Simulation summary

| formula | space group | theory | result |
|---|---|---|---|
| Y3CoSn | P21/m | r2SCAN | number of 5p electrons per tin atom in filled states 3.3; occupied Sn 5p band center relative to the Fermi level -2.10 eV |
| orthorhombic WMnRhIr | Pmmm | r2SCAN | number of 5d electrons per tungsten atom in filled states 4.9; occupied W 5d band center relative to the Fermi level -3.43 eV; number of 3d electrons per manganese atom in filled states 5.7; occupied Mn 3d band center relative to the Fermi level -2.59 eV; number of 4d electrons per rhodium atom in filled states 8.2; occupied Rh 4d band center relative to the Fermi level -3.35 eV |